First-principles data

amorphous In-Zn oxide (In:Zn = 1:1), Zn atom (neighbours O at 1.91, 1.97, 2.07 and 2.08 Å; nearest metal Zn at 2.89 Å; 2.45 Å from the defect) at interstitial H (charge +1; as a hydroxyl; nearest metals Zn at 2.5 Å, Zn at 2.6 Å, Zn at 2.6 Å, Zn at 2.7 Å and Zn at 2.7 Å) by r²SCAN (remark: not checked against measurements; a learned potential made the glass; the structure isn't a minimum in HSE06; includes a lasting rearrangement of the glass; without the cell's charged background, about 0.2 eV higher per unit of positive charge; with the core hole its sign may differ) → ΔEB(Zn 1s, initial state) with respect to the pristine-film Zn average 0.13 eV, initial-state ΔBE(Zn 1s) vs. the same atom without the defect 0.32 eV
amorphous In-Zn mixed oxide with a molar In-to-Zn ratio of 1:5, Zn atom (bonded to 3 O; to 4 O without the defect; 3.56 Å from the defect) at an O vacancy holding one H (charge -1; as H on metal; the missing O was bonded to 4 Zn; nearest metals Zn at 1.8 Å, Zn at 1.9 Å, Zn at 2.1 Å, Zn at 2.7 Å and Zn at 3.1 Å) by r²SCAN (remark: not checked against measurements; a learned potential made the glass; it may ionize in a larger cell; metals trap two of the electrons, and in HSE06 such forms are almost never as stable as charge +1; without the cell's charged background, about 0.2 eV higher per unit of positive charge; with the core hole its sign may differ) → ΔEB(Zn 1s, initial state) with respect to the pristine-film Zn average 0.61 eV, initial-state ΔBE(Zn 1s) vs. the same atom without the defect 0.24 eV
amorphous InGaZnO4 (a-InGaZnO4), Zn atom (bonded to 4 O; 3.51 Å from the defect) at an O vacancy holding two H (charge 0; as two H on metals; the missing O was bonded to 2 Ga and 1 Zn; nearest metals Ga at 1.9 Å, Zn at 2.1 Å, Ga at 2.5 Å, Ga at 3.1 Å and Zn at 3.4 Å) by r²SCAN (remark: not checked against measurements; a learned potential made the glass; with the core hole its sign may differ) → ΔEB(Zn 1s, initial state) with respect to the pristine-film Zn average 0.06 eV, initial-state ΔBE(Zn 1s) vs. the same atom without the defect 0.05 eV
amorphous Ga-Zn mixed oxide with a molar Ga-to-Zn ratio of 1:2, Zn atom (bonded to 5 O; to 4 O without the defect; 3.72 Å from the defect) at interstitial H (charge -1; as H on metal; nearest metals Zn at 1.6 Å, Zn at 1.6 Å, Zn at 2.6 Å, Zn at 2.8 Å and Zn at 3.5 Å) by r²SCAN (remark: not checked against measurements; a learned potential made the glass; usually not the lowest form at this charge; includes a lasting rearrangement of the glass; without the cell's charged background, about 0.2 eV higher per unit of positive charge; with the core hole its sign may differ) → ΔEB(Zn 1s, initial state) with respect to the pristine-film Zn average 0.20 eV, initial-state ΔBE(Zn 1s) vs. the same atom without the defect 0.38 eV